* Pb2TeI2 in P-3m1: r2SCAN+rVV10 energy separation between the two highest valence bands 0.59 eV
* TlC3ON3 in C2/c: DFT (r2SCAN) energy separation between the two highest valence bands 0.34 eV
* tantala in Cm: DFT (r2SCAN) energy separation between the two highest valence bands 0.02 eV
* C6H16F2N4O2 in P1: r2SCAN+rVV10 energy separation between the two highest valence bands 0.01 eV
* KRhF4 in C2/c: DFT (r2SCAN) energy separation between the two highest valence bands 0.00 eV
* RbSnAs in P3m1: r2SCAN+rVV10 energy separation between the two highest valence bands 0.74 eV
* RbK5F6 in C2/m: DFT (r2SCAN) energy separation between the two highest valence bands 0.00 eV
* Li4Al3Ge3O12Cl in P-43n: DFT (r2SCAN) energy separation between the two highest valence bands 0.00 eV
* Ba6RhN2Br3 in C2/m: r2SCAN+rVV10 energy separation between the two highest valence bands 0.01 eV
* C2H6F3NOSi in P21/c: r2SCAN+rVV10 energy separation between the two highest valence bands 0.00 eV
* KNbS4 in C2/c: r2SCAN+rVV10 energy separation between the two highest valence bands 0.11 eV
* IrS2Br in R-3m: DFT (r2SCAN) energy separation between the two highest valence bands 0.23 eV